Calculated properties

DFT (PBEsol) predicts that Al-for-Si substitution at the (114)[1-10] symmetric tilt grain boundary in WSi2 with the C11b structure (A = 0.82 nm² per solute) (remark: not checked against measurements) has an energy change on moving the solute from a substitutional site in bulk WSi2 to the most stable segregation site of 0.00 eV.
ωB97M-V//ωB97X-D3(BJ) gives the gas-phase dissociation TiPhCl3⁺ → TiPhCl2 + Cl⁺ (remark: not checked against measurements) an E_diss at 0 K of 7.84 eV.
ωB97M-V/SMD//B3LYP-D4 predicts that the intermediate in the aqueous cleavage of the Si-C bond of Si(OH)3-CH2SiH3 (a cluster model of SiC or SiCO) by water (helped by NH3) (3 further explicit waters, etchant at 1 mol/L, associative path; at this point: adduct) has a Wiberg bond index (WBI) for the Si-C bond to the departing group of 0.73, an IAO-derived charge of the silicon center of 1.76 e and a q_IAO(leaving C) of -1.11 e.
r2SCAN meta-GGA predicts that an As_Hf center in monoclinic HfO2 (net magnetization 0 μB (q = -3), 1 μB (q = -4)) (remark: one charge is never the lowest (negative U); the same atoms are lower as another defect; a lower electronic state was found; it has rearranged away from the named sites; one charge would lose its carrier to a band; such values missed their lab check) has an E_rel (q = -3, from the q = -4 geometry) of 2.76 eV.